{"formula": "amorphous InGaZnO4 of low density (4.75 g/cm³)", "case": "Zn atom (neighbours O at 1.89, 1.93 and 2.01 Å; H at 1.72 Å; nearest metal Ga at 2.90 Å; 1.72 Å from the defect) at interstitial H (charge -1; as H on metal; nearest metals Zn at 1.7 Å, In at 2.2 Å, In at 2.2 Å, Ga at 2.9 Å and In at 3.3 Å)", "xc": "HSE06 ΔSCF on r2SCAN geometries", "remark": "not checked against measurements; a learned potential made the glass; usually not the lowest form at this charge; includes a lasting rearrangement of the glass; without the cell's charged background, about 0.2 eV higher per unit of positive charge", "zinc 2p core-level binding energy minus its mean value in the film without defects [eV]": -0.63}